DFT results

With r2SCAN, we obtain for TaNbN$_2$ (space group P-3m1, no. 164) a magnetic moment per atom of 0.00 μB/atom.
Calculations on CaIn$_2$Se$_2$ (space group R-3m, no. 166) with r²SCAN+rVV10 yield an E$_{form}$ of -1.12 eV per atom.
Calculations on CdZnW2N4 (space group P-3m1) (temperature: 300) with Boltzmann equation in PET-MAD, on a structure that the potential relaxed and DFT didn't yield a coherence (tunnelling) conductivity normalised to total κ$_L$ at 300 K (BTE, MLIP force constants) of 0.77 %, a Γ$_{4ph}$/Γ$_{total}$ of heat-carrying modes (300 K, BTE, ML potential) of 10.5 %, a MLIP-BTE mean free path Λ$_{50}$ at 50% thermal conductivity accumulation at 300 K of 34.4 nm, a phonon thermal conductivity along a at 300 K from the BTE with MLIP force constants of 35.61 W/m-K, a b-axis lattice thermal conductivity at 300 K (machine-learned interatomic potential, phonon BTE) of 35.61 W/m-K and a phonon thermal conductivity along the c axis at 300 K from the BTE with an ML potential of 2.95 W/m-K.
Calculations on zinc-blende SnGe with r2SCAN yield an E$_{form}$ of 0.03 eV per atom.
With r2SCAN, we obtain for brannerite-type manganese metavanadate (remark: the magnetic order is undecided) a max. atomic moment of 3.94 μB, a J$_s$ of 0.00 T and a min(E$_{non}$-FM) − E$_{FM}$ of -1 meV per magnetic atom.
Calculations on δ-TaN (space group Fm-3m) with r2SCAN yield a magnetic moment per atom of 0.00 μB/atom.
With r²SCAN0, we obtain for BaHf(BO3)2 (space group R-3) a static dielectric constant κ of 11.9.
Calculations on Ba$_2$GeP$_4$ (space group I-42d, no. 122) with HSE06 yield a calculated direct gap E$_g$^dir of 1.81 eV.
Calculations on Gd2CuTiO6 (space group P21/m) with r²SCAN+U yield a bulk modulus K of 178 GPa.
Calculations on BeI2 (space group Ibam) (temperature: 300) with r²SCAN+rVV10 yield a r2SCAN BTE lattice thermal conductivity along c at 300 K of 3.41 W/m-K.
With r²SCAN+rVV10, harmonic, we obtain for Hf$_{10}$CuGa$_2$Sb$_5$ (space group Cm, no. 8) (element: Sb) a single-axis r.m.s. atomic displacement √⟨u²⟩ of Sb at T = 298 K (r2SCAN with van der Waals correction) of 0.067 Å.
With r²SCAN+U, we obtain for BaNi$_7$Co$_6$O$_{18}$ (space group P-1, no. 2) a magnetic moment per atom of 0.00 μB/atom.
Calculations on a CaLu$_2$O$_4$(001) slab (space group Pnma, no. 62) with r2SCAN yield a surface energy γ of 1.09 J/m².
Calculations on MgGa (space group P4$_2$/mnm, no. 136) with r2SCAN yield a D$_{calc}$ of 3.60 g/cm^3, a decomposition energy ΔE$_d$ (compound minus competing phases) of 178 meV/atom, an atomisation energy per atom of 2.27 eV per atom and a DOS at the Fermi level of 0.38 per eV per atom.
With r²SCAN+U, we obtain for VSi(PO4)2 (space group Pccn) a rigidity modulus of 26 GPa and an E-modulus of 60 GPa.
With PBEsol+U, we obtain for AlCr$_2$Nb$_3$O$_{12}$ (space group P2/c, no. 13) (remark: without LO-TO splitting) an ω$_{max}$(Γ) of 831 cm⁻¹.
With r²SCANh, we obtain for GeWO$_4$ (space group P-42$_1$m, no. 113) a calculated direct gap E$_g$^dir of 1.04 eV, a calculated SOC-corrected band gap of 0.99 eV and a D$_{calc}$ of 8.70 g/cm^3.
Calculations on W$_5$MoTe$_{12}$ (space group P-62m, no. 189) (temperature: 900, bands: hse06, carriers: electrons, doping: 19) with phonons at Γ and the response to a field (r²SCAN+rVV10) yield a DC dielectric constant specified in the AMSET settings of 15.4 and an effective polar phonon frequency in energy units of 28 meV.
With r²SCAN, for the best-conducting or the mean polarisation, we obtain for Zr$_7$B$_2$N$_6$ (space group P-3m1, no. 164) (remark: above a zero of ε1 at 2.89 eV that is too damped to count) a lowest plasmon energy (best-conducting or mean polarization) of 15.66 eV.
With r2SCAN, we obtain for OsGaP (space group Aea2, no. 41) a cell volume per atom of 14.8 A^3/atom.
With r2SCAN, we obtain for BaLaLuTiO$_6$ (space group Pc, no. 7) a calculated E$_g$ of 3.31 eV.
Calculations on Ge$_3$Te$_2$Se$_6$ (space group Cccm, no. 66) with r²SCAN+rVV10 yield a cell volume per atom of 30.9 A^3/atom.
Calculations on PrLuTeO$_6$ (space group I4, no. 79) with r²SCAN0 yield a cell volume per atom of 17.2 A^3/atom.
Calculations on La3Cu3P4 (space group I-43d) with PBEsol yield a calculated direct gap E$_g$^dir of 0.59 eV.